Computed values

- hexagonal La3ZnAlS7 [P63, no. 173]: DFT-r2SCAN electron effective mass 1.20 m₀
- monoclinic Li2BeSiO4 [Pc, no. 7]: r2SCAN+rVV10 electron effective mass 0.57 m₀
- weberite Sr2Sb2O7: HSE06 with spin-orbit coupling where it matters, over all directions electron effective mass 0.34 m₀